Simulation summary

- adsorbed COH on Rh(100): rev-vdW-DF2 shortest bond from adsorbate C to surface Rh 2.11 Å, C-O bond length within the adsorbate 1.36 Å, O-H bond length within the adsorbate 0.98 Å